Calculated properties

NbW3Si8 in C2/m
functional: DFT-PBE
mean distance from the Nb site to its 10 nearest neighbours: 2.664 Å

W3NbGeSi7 in Cm
functional: DFT (r2SCAN)
mean distance from the Nb site to its 10 nearest neighbours: 2.677 Å

ZrNbSi4 in C2/m
functional: DFT (r2SCAN)
mean distance from the Nb site to its 10 nearest neighbours: 2.745 Å